[PET-OMat-S (machine-learned potential)] LaCu2In (space group Fm-3m): lowest Γ-point phonon frequency excluding acoustic modes (imaginary reported as negative) = 74.14 1/cm
[EAM (force field)] CoPdNi2 (space group I4/mmm): lowest Γ-point phonon frequency excluding acoustic modes (imaginary reported as negative) = 156.8 1/cm
[MACE-MPA-0 (machine-learned potential)] CaCoNiBi2 (space group I-4m2) (remark: doubtful: it relaxed to a cell whose proportions differ from the given one's by over 8%): lowest Γ-point phonon frequency excluding acoustic modes (imaginary reported as negative) = -28.76 1/cm
[rigid-ion Morse (force field)] ordered Mg0.5Zn0.5O (space group Cm), at 3 GPa: lowest Γ-point phonon frequency excluding acoustic modes (imaginary reported as negative) = 121.5 1/cm
[PBE+D3(BJ)] MgI2 (magnesium diiodide) (space group R-3m), -1.5% biaxial strain in the (0001) plane: lowest Γ-point phonon frequency excluding acoustic modes (imaginary reported as negative) = 65.71 1/cm
[PBE+D3(BJ)] SrSe2 (space group I4/mmm), on the lattice of CaSe2: lowest Γ-point phonon frequency excluding acoustic modes (imaginary reported as negative) = 97.95 1/cm
[GGA-PBE] WMo (space group Cmmm), +1.5% uniaxial strain along [001]: lowest Γ-point phonon frequency excluding acoustic modes (imaginary reported as negative) = 131.5 1/cm
[CHGNet 0.3.0 (machine-learned potential)] BaSc2HfO6 (space group P4/mmm): lowest Γ-point phonon frequency excluding acoustic modes (imaginary reported as negative) = -197.4 1/cm
[GGA-PBEsol] ordered Sc0.75Al0.25N (space group Pmmm), +1.5% biaxial strain in the (100) plane (remark: doubtful: two programs disagree under PBEsol): lowest Γ-point phonon frequency excluding acoustic modes (imaginary reported as negative) = -73.22 1/cm
[LDA] cassiterite (tin(IV) oxide), +0.8% biaxial strain in the (001) plane: lowest Γ-point phonon frequency excluding acoustic modes (imaginary reported as negative) = 102.5 1/cm
[LDA] ordered Cd0.5Zn0.5Se0.5Te0.5 (space group R3m), +1.5% uniaxial strain along [1-100]: lowest Γ-point phonon frequency excluding acoustic modes (imaginary reported as negative) = 38.29 1/cm
[PET-OMat-S (machine-learned potential)] Si7Ge3Sn4 (space group Imm2): lowest Γ-point phonon frequency excluding acoustic modes (imaginary reported as negative) = 37.80 1/cm
[LDA] Mo3S4Se2, 2D slab, +0.5% biaxial strain in its plane: lowest Γ-point phonon frequency excluding acoustic modes (imaginary reported as negative) = 112.2 1/cm
[GGA-PBEsol] WO3 (space group P-421m), +1.5% uniaxial strain along [110], other dimensions held: lowest Γ-point phonon frequency excluding acoustic modes (imaginary reported as negative) = 57.92 1/cm
[LDA] LiH (space group Fm-3m), -1.5% uniaxial strain along [110]: lowest Γ-point phonon frequency excluding acoustic modes (imaginary reported as negative) = 645.8 1/cm
[GFN1-xTB (tight binding)] SnZr3S2Se6 (space group Pm) (remark: doubtful: it relaxed to a cell whose proportions differ from the given one's by over 8%): lowest Γ-point phonon frequency excluding acoustic modes (imaginary reported as negative) = 19.69 1/cm